Task: estimate the ωB97M-V/SMD//B3LYP-D4 result for HF2⁻ attack on a Si(OSiH3)2Cl-OSiH3 cluster representing SiO2 with Si–O bond rupture in aqueous medium (with 3 extra explicit water molecules and 1 M etchant, via an associative route) (remark: this method missed its lab check; in ωB97M-V/SMD it lies below a neighboring minimum, so is no barrier from that side).
Answer: Gibbs free energy change from the isolated reactants to the second transition state (hydrogen transfer) at 25 °C 25.6 kJ mol⁻¹

Task: estimate the ωB97M-V/C-PCM//B3LYP-D4 result for the aqueous cleavage of the Si-C bond of SiF-CH2 at a corner of the cage Si4(CH2)6, whose other corners bear H (a cluster model of SiC) by water (3 additional explicit water molecules, pure water, associative mechanism) (remark: this method missed its lab check; in ωB97M-V/SMD it lies below a neighboring minimum, so is no barrier from that side).
Answer: free energy of the second transition state (2 hydrogen transfers) with respect to the isolated reactants at 25 °C 156.7 kJ mol⁻¹

Q: What does LC-ωPBE-D3(BJ)/SMD//B3LYP-D4 give for the aqueous cleavage of the Si-N bond of Si(NH2)2F-NHSiH3 (a cluster model of silicon nitride) by water (helped by acetic acid) (with 3 extra explicit water molecules and 1 M etchant, via an associative route) (remark: this method missed its lab check; in ωB97M-V/SMD it lies below a neighboring minimum, so is no barrier from that side)?
A: The Gibbs free energy change from the isolated reactants to the second transition state (hydrogen transfer) at 25 °C is -11.6 kJ mol⁻¹.

Task: estimate the r²SCAN-D4/SMD//B3LYP-D4 result for F⁻-induced scission of the Si-Br bond of the halogen-etched Si model cluster Si(SiH3)3-Br in water (with 3 extra explicit water molecules and 1 M etchant, via an associative route) (remark: this method missed its lab check; no saddle was found, so a constrained structure stands in for it).
Answer: free energy of the second transition state (Si–Br bond breaking) relative to the isolated reactants at 25 °C 11.1 kJ mol⁻¹

Task: estimate the DLPNO-CCSD(T)/CBS//B3LYP-D4 plus ωB97M-V/SMD solvation result for the aqueous cleavage of the B-O bond of B(OH)F-OSi(OH)3 (a cluster model of borosilicate glass) by water (3 further explicit waters, in pure water, associative path) (remark: this method missed its lab check; in ωB97M-V/SMD it lies below a neighboring minimum, so is no barrier from that side).
Answer: Gibbs free energy change from the isolated reactants to the second transition state (hydrogen transfer) at 25 °C 16.8 kJ mol⁻¹ and free energy of the H-transfer transition state TS3 relative to the isolated reactants at 25 °C 31.0 kJ mol⁻¹

Task: estimate the PBE0-D3(BJ)/SMD//B3LYP-D4 result for the cleavage of the Si–N bond of the silicon nitride cluster model SiF3-NH2 by H3PO4 in aqueous solution (with 3 extra explicit water molecules and 1 M etchant, via an associative route) (remark: this method missed its lab check; in ωB97M-V/SMD it lies below a neighboring minimum, so is no barrier from that side).
Answer: Gibbs free energy change from the isolated reactants to the second transition state (hydrogen transfer) at 25 °C 8.3 kJ mol⁻¹

Task: estimate the PBE0-D3(BJ)/SMD//B3LYP-D4 result for the aqueous cleavage of the Si-O bond of Si(OH)2-O in the ring Si(OH)2O(Si(OH)2O)2 (a cluster model of strained SiO2) by HF with H3O⁺ (3 further explicit waters, etchant at 1 mol/L, its parts already together, associative path) (remark: this method missed its lab check; in ωB97M-V/SMD it lies below a neighboring minimum, so is no barrier from that side).
Answer: Gibbs free energy change from the isolated reactants to the second transition state (hydrogen transfer) at 25 °C 35.6 kJ mol⁻¹

Task: estimate the DLPNO-CCSD(T)/CBS//B3LYP-D4 plus ωB97M-V/SMD solvation result for the aqueous cleavage of the B-O bond of [B(OH)F2-OSiH3]⁻ (a cluster model of borosilicate glass) by water (3 further explicit waters, in pure water, dissociative path) (remark: this method missed its lab check; no saddle was found, so a constrained structure stands in for it; in ωB97M-V/SMD it lies below a neighboring minimum, so is no barrier from that side).
Answer: Gibbs free energy of TS2 (B–O bond formation) relative to the separated reactants at 25 °C 89.5 kJ mol⁻¹

Q: What does ωB97M-V/C-PCM//B3LYP-D4 give for the aqueous oxidation of the Ge-H bond of GeH(GeH3)F-H (a cluster model of germanium) by H2O2 (3 further explicit waters, etchant at 1 mol/L, multistep oxidation) (remark: this method missed its lab check; probably too high, as this functional overestimates saddles with a long O-O bond)?
A: The ΔG(TS2) vs. separated reactants (H–O forming, Ge–H and O–O breaking, 25 °C) is 153.7 kJ mol⁻¹.

Task: estimate the r²SCAN-D4/SMD//B3LYP-D4 result for the aqueous cleavage of the Si-O bond of Si(CH2SiH3)(OH)2-OSiH3 (a cluster model of a low-k film or a silane's monolayer) by HF with H3O⁺ (3 further explicit waters, etchant at 1 mol/L, its parts already together, associative path) (remark: this method missed its lab check; in ωB97M-V/SMD it lies below a neighboring minimum, so is no barrier from that side).
Answer: Gibbs free energy change from the isolated reactants to the second transition state (hydrogen transfer) at 25 °C 27.0 kJ mol⁻¹, fourth transition-state free energy with respect to infinitely separated reactants (hydrogen transfer, 25 °C) 43.4 kJ mol⁻¹ and free energy of TS5 (Si-O bond breaking) at 25 °C with respect to the separated reactants 47.1 kJ mol⁻¹

Task: estimate the r²SCAN-D4/SMD//B3LYP-D4 result for aqueous Si–N bond cleavage in Si(OH)3-NHSiH3 (Si3N4 cluster model) by H2O with the assistance of H3PO4 (with 3 extra explicit water molecules and 1 M etchant, via an associative route) (remark: this method missed its lab check; in ωB97M-V/SMD it lies below a neighboring minimum, so is no barrier from that side).
Answer: Gibbs free energy change from the isolated reactants to the second transition state (hydrogen transfer) at 25 °C 12.4 kJ mol⁻¹

Task: estimate the r²SCAN-D4/SMD//B3LYP-D4 result for the aqueous reaction between HF and Si(OH)3-CH2SiH3 (a cluster analogue of SiC or SiCO) that breaks the Si–C linkage (with 3 extra water molecules treated explicitly, 1 mol L⁻¹ etchant, via a dissociative pathway) (remark: this method missed its lab check; in ωB97M-V/SMD it lies below a neighboring minimum, so is no barrier from that side).
Answer: Gibbs free energy of TS2 (Si–C bond cleavage with H transfer) relative to the separated reactants at 25 °C 133.1 kJ mol⁻¹

Q: What does PBE0-D3(BJ)/SMD//B3LYP-D4 give for Si–Si scission by HF2⁻(aq) at SiH2-Si in a Si(100) cluster model (edge site, H-terminated Si10 cage) (with 3 extra explicit water molecules and 1 M etchant, via an associative route) (remark: this method missed its lab check; no saddle was found, so a constrained structure stands in for it)?
A: The free energy of the Si–Si cleavage transition state TS2 at 25 °C relative to the reactants at infinite separation is 104.0 kJ mol⁻¹.

Task: estimate the r²SCAN-D4/SMD//B3LYP-D4 result for the aqueous-phase scission of the Si-O linkage by HF2⁻ in the Si(CH3)(OH)2-OSi(OH)3 cluster representing an organosilicate low-κ dielectric (with 3 extra explicit water molecules and 1 M etchant, via an associative route) (remark: this method missed its lab check; in ωB97M-V/SMD it lies below a neighboring minimum, so is no barrier from that side).
Answer: Gibbs free energy change from the isolated reactants to the second transition state (hydrogen transfer) at 25 °C 33.0 kJ mol⁻¹

Q: What does PBE0-D3(BJ)/SMD//B3LYP-D4 give for the aqueous cleavage of the Si-As bond of SiH2(OH)-AsH2 (a cluster model of arsenic-doped silicon) by water (adduct-free direct route in pure H₂O, 3 explicit waters in addition to the reactants) (remark: this method missed its lab check; in ωB97M-V/SMD it lies below a neighboring minimum, so is no barrier from that side)?
A: The Gibbs free energy change from the isolated reactants to the second transition state (hydrogen transfer) at 25 °C is 43.6 kJ mol⁻¹.

Task: estimate the ωB97M-V/C-PCM//B3LYP-D4 result for the aqueous SiHF2-H + HF2⁻ reaction (Si-H bond broken) (with 3 extra explicit water molecules and 1 M etchant, via an associative route) (remark: this method missed its lab check; in ωB97M-V/SMD it lies below a neighboring minimum, so is no barrier from that side).
Answer: G_rel of the second TS (H transfer and Si–F bond formation, 25 °C, zero at the isolated reactants) 23.6 kJ mol⁻¹

Task: estimate the r²SCAN-D4/SMD//B3LYP-D4 result for the aqueous cleavage of the Ga-P bond of Ga(OH)2(H2O)-PH2 (a cluster model of GaP) by water (4 further explicit waters, in pure water, hydrolysis) (remark: this method missed its lab check; in ωB97M-V/SMD it lies below a neighboring minimum, so is no barrier from that side; includes the metal's uptake of water; the metal may hold too few waters).
Answer: free energy of the second transition state (Ga–P bond breaking) relative to the isolated reactants at 25 °C -4.5 kJ mol⁻¹

Q: What does ωB97M-V/C-PCM//B3LYP-D4 give for the H2NCH2CH2NH2-assisted aqueous reaction Si(OH)3-NH2 + H2O (Si–N cleavage, silicon nitride cluster model) (with 3 extra explicit water molecules and 1 M etchant, via an associative route) (remark: this method missed its lab check; in ωB97M-V/SMD it lies below a neighboring minimum, so is no barrier from that side)?
A: The Gibbs free energy change from the isolated reactants to the second transition state (hydrogen transfer) at 25 °C is 10.5 kJ mol⁻¹.

Task: estimate the r²SCAN-D4/SMD//B3LYP-D4 result for the cleavage of the Si–N bond of the silicon nitride cluster model Si(NH2)3-NHSiF3 by HF in aqueous solution (with 3 extra explicit water molecules and 1 M etchant, via an associative route) (remark: this method missed its lab check; in ωB97M-V/SMD it lies below a neighboring minimum, so is no barrier from that side).
Answer: free energy of the second transition state (2 hydrogen transfers) with respect to the isolated reactants at 25 °C -33.9 kJ mol⁻¹

Task: estimate the PBE0-D3(BJ)/SMD//B3LYP-D4 result for Hf-O cleavage by aqueous acetic acid in a Hf(OH)3-OHf(OH)3 cluster representing HfO2 (3 additional explicit H₂O, etchant at 1 mol L⁻¹, path starting with binding of the new group at the metal center) (remark: this method missed its lab check; in ωB97M-V/SMD it lies below a neighboring minimum, so is no barrier from that side; includes the metal's uptake of water; the metal may hold too few waters; forms with a further bridge, which can be much lower, were left out).
Answer: Gibbs free energy change from the isolated reactants to the second transition state (hydrogen transfer) at 25 °C -86.3 kJ mol⁻¹

Task: estimate the LC-ωPBE-D3(BJ)/SMD//B3LYP-D4 result for aqueous Si–N bond cleavage in Si(NH2)3-NHSiF3 (Si3N4 cluster model) by H2O with the assistance of H3PO4 (with 3 extra explicit water molecules and 1 M etchant, via an associative route) (remark: this method missed its lab check; in ωB97M-V/SMD it lies below a neighboring minimum, so is no barrier from that side).
Answer: Gibbs free energy change from the isolated reactants to the second transition state (hydrogen transfer) at 25 °C -19.0 kJ mol⁻¹, ΔG‡ of TS3 (step with 2 H transfers) with respect to the separated reactants at 25 °C -19.9 kJ mol⁻¹, fourth transition-state free energy with respect to infinitely separated reactants (hydrogen transfer, 25 °C) -12.1 kJ mol⁻¹ and free energy of the fifth transition state (hydrogen transfer) with respect to the isolated reactants at 25 °C -13.4 kJ mol⁻¹

Q: What does ωB97M-V/SMD//B3LYP-D4 give for aqueous Si–N bond cleavage in Si(OH)3-N(SiH3)2 (Si3N4 cluster model) by H2O with the assistance of H3PO4 (with 3 extra explicit water molecules and 1 M etchant, via an associative route) (remark: this method missed its lab check; in ωB97M-V/SMD it lies below a neighboring minimum, so is no barrier from that side)?
A: The Gibbs free energy change from the isolated reactants to the second transition state (hydrogen transfer) at 25 °C is 48.0 kJ mol⁻¹ and the free energy of the third transition state (Si-N bond breaking) with respect to the isolated reactants at 25 °C is 42.9 kJ mol⁻¹.

Task: estimate the ωB97M-V/C-PCM//B3LYP-D4 result for Si–Ge bond cleavage in Si(GeH3)(OH)2-GeH3 (a cluster model of SiGe) by HF in aqueous solution (with 3 extra explicit water molecules and 1 M etchant, via an associative route) (remark: this method missed its lab check; the vibrations don't confirm a saddle).
Answer: free energy of the second transition state (Si–Ge bond breaking) relative to the isolated reactants at 25 °C 56.9 kJ mol⁻¹

Task: estimate the ωB97M-V/C-PCM//B3LYP-D4 result for the aqueous cleavage of the Si-Si bond of SiH3-SiH3 (a cluster model of silicon) by F⁻ with NH4⁺ (3 additional explicit water molecules, 1 M preassociated etchant, associative pathway) (remark: this method missed its lab check; no saddle was found, so a constrained structure stands in for it).
Answer: free energy of the Si–Si cleavage transition state TS2 at 25 °C relative to the reactants at infinite separation 85.3 kJ mol⁻¹ and relative Gibbs energy of the third transition state (Si-O bond formation, 25 °C, separated reactants = 0) 91.1 kJ mol⁻¹

Task: estimate the DLPNO-CCSD(T)/CBS//B3LYP-D4 plus ωB97M-V/SMD solvation result for OH⁻ attack on a Si(NH2)3-NHCH3 cluster representing SiCN with Si–N bond rupture in aqueous medium (with 3 extra explicit water molecules and 1 M etchant, via an associative route) (remark: this method missed its lab check; in ωB97M-V/SMD it lies below a neighboring minimum, so is no barrier from that side).
Answer: Gibbs free energy change from the isolated reactants to the second transition state (hydrogen transfer) at 25 °C 43.3 kJ mol⁻¹ and free energy of the third transition state (Si-N bond breaking) with respect to the isolated reactants at 25 °C 22.9 kJ mol⁻¹

Q: What does PBE0-D3(BJ)/SMD//B3LYP-D4 give for HF-induced splitting of Sc(OH)2(H2O)-NHSc(OH)2(H2O) (ScN model cluster) at its Sc–N bond with H3O⁺ as co-reactant under aqueous conditions (3 more waters included explicitly, 1 mol dm⁻³ etchant with its components already associated, metal first takes up the new ligand) (remark: this method missed its lab check; no saddle was found, so a constrained structure stands in for it; includes the metal's uptake of water; the metal may hold too few waters; forms with a further bridge, which can be much lower, were left out)?
A: The free energy of the second transition state (Sc–N bond breaking) relative to the isolated reactants at 25 °C is -100.2 kJ mol⁻¹.

Task: estimate the r²SCAN-D4/SMD//B3LYP-D4 result for the aqueous cleavage of the Si-Si bond of SiH3-SiH3 (a cluster model of silicon) by HO2⁻ (keeping its O-O bond) (with 3 extra explicit water molecules and 1 M etchant, via an associative route) (remark: this method missed its lab check; no saddle was found, so a constrained structure stands in for it).
Answer: free energy of the Si–Si cleavage transition state TS2 at 25 °C relative to the reactants at infinite separation 59.9 kJ mol⁻¹

Task: estimate the ωB97M-V/C-PCM//B3LYP-D4 result for hydrolysis of Si(GeH3)(OH)2–GeH3 (a cluster mimicking SiGe) at the Si–Ge bond promoted by HF(aq) (extra explicit H2O: 3, etchant: 1 mol/L, pathway: direct, no adduct) (remark: this method missed its lab check; in ωB97M-V/SMD it lies below a neighboring minimum, so is no barrier from that side).
Answer: free energy of the second transition state (2 hydrogen transfers) with respect to the isolated reactants at 25 °C 73.5 kJ mol⁻¹

Task: estimate the LC-ωPBE-D3(BJ)/SMD//B3LYP-D4 result for the aqueous cleavage of the Si-H bond of SiH(SiH3)2-H (a cluster model of silicon) by OH⁻ with N(CH3)4⁺ (3 additional explicit water molecules, 1 M preassociated etchant, associative pathway) (remark: this method missed its lab check; no saddle was found, so a constrained structure stands in for it).
Answer: free energy of the second transition state (Si–H bond breaking) relative to the isolated reactants at 25 °C 71.9 kJ mol⁻¹

Task: estimate the LC-ωPBE-D3(BJ)/SMD//B3LYP-D4 result for the aqueous cleavage of the Si-N bond of Si(NH2)3-NHSi(NH2)3 (a cluster model of silicon nitride) by HF (3 further explicit waters, etchant at 1 mol/L, associative path) (remark: this method missed its lab check; in ωB97M-V/SMD it lies below a neighboring minimum, so is no barrier from that side).
Answer: Gibbs free energy change from the isolated reactants to the second transition state (hydrogen transfer) at 25 °C -16.9 kJ mol⁻¹

Task: estimate the ωB97M-V/SMD//B3LYP-D4 result for the aqueous cleavage of the Si-O bond of Si(OH)3-OTi(OH)3 (a cluster model of a silicate of Ti) by acid hydrolysis with H3O⁺ (3 further explicit waters, etchant at 1 mol/L, associative path) (remark: this method missed its lab check; in ωB97M-V/SMD it lies below a neighboring minimum, so is no barrier from that side; includes the metal's uptake of water; the metal may hold too few waters; forms with a further bridge, which can be much lower, were left out).
Answer: Gibbs free energy change from the isolated reactants to the second transition state (hydrogen transfer) at 25 °C 60.6 kJ mol⁻¹

Q: What does LC-ωPBE-D3(BJ)/SMD//B3LYP-D4 give for HF/H3PO4-induced Si–O scission in Si(OSiH3)3-OH (a cluster mimicking SiO2) in aqueous medium (3 additional explicit water molecules, 1 M preassociated etchant, associative pathway) (remark: this method missed its lab check; in ωB97M-V/SMD it lies below a neighboring minimum, so is no barrier from that side)?
A: The Gibbs free energy change from the isolated reactants to the second transition state (hydrogen transfer) at 25 °C is 38.3 kJ mol⁻¹ and the ΔG‡ of TS3 (step with 2 H transfers) with respect to the separated reactants at 25 °C is 36.6 kJ mol⁻¹.